First-principles data

Formula  Symmetry  Functional  Remark  ΔEf [eV atom⁻¹]
Ru5Mn3  I4/mmm  MACE-MPA-0 (machine-learned potential)  not the ground state  0.06
Pd₂Cd  #194  HSE06 hybrid DFT  doubtful: it includes the strain energy of another functional's geometry  -0.43
Nb₄Si₂BC  #149  DFT (PBEsol)  -  -0.64
LiAu2Al  Fm-3m  RPA@r2SCAN  doubtful: it includes the strain energy of another functional's geometry  -0.50
Mn₂Ti₃AlS₈  #166  r2SCAN meta-GGA  -  -1.41
Sc₂Mn₃Fe  #194  SOGGA  -  -0.18
Ti₂TlN  #160  r2SCAN meta-GGA  -  -1.06
Sr₂CaNBi  #123  BLYP+D3  -  -1.30